According to transition-state theory on RPBE with r2SCAN+rVV10's prefactor, a single Cu adatom at an A step (with a square microfacet), with Bi in every second site of its edge, of Cu(111) (remark: the same calculation in r2SCAN+rVV10 missed its lab check on barriers; the adatom is metastable, as it's lower once it enters or rearranges the surface; the added element's arrangement is assumed; the prefactor is assumed, and may be tenfold off) has a step-edge exchange rate per path for adatom descent at 25 °C of 590000 s⁻¹, a step-edge exchange rate per path for adatom descent at 100 °C of 1.2e+07 s⁻¹, a step-edge exchange rate per path for adatom descent at 250 °C of 3.8e+08 s⁻¹ and a step-edge exchange rate per path for adatom descent at 400 °C of 2.6e+09 s⁻¹. At the transition-state theory on RPBE with r2SCAN+rVV10's prefactor level, one adsorbed Ir atom at a B-type step (triangular microfacet) of Ir(111) with an alternating Ir–Cu step edge (remark: the same calculation in r2SCAN+rVV10 missed its lab check on barriers; the adatom is metastable, as it's lower once it enters or rearranges the surface; the added element's arrangement is assumed; the prefactor is assumed, and may be tenfold off) shows a step-edge exchange rate per path for adatom descent at 25 °C of 5300 s⁻¹, a step-edge exchange rate per path for adatom descent at 100 °C of 290000 s⁻¹, a step-edge exchange rate per path for adatom descent at 250 °C of 2.8e+07 s⁻¹ and a step-edge exchange rate per path for adatom descent at 400 °C of 3.6e+08 s⁻¹.